When RbTaO3 [Cmmm] is calculated with PBEsol, the θD from the mean sound velocity is 429.5 K.

We ran LDA on orthorhombic Ta₂NbVS₈ [Pmm2] (remark: doubtful: it includes the strain energy of another functional's geometry) and found that its E_f is -1.1 eV atom⁻¹.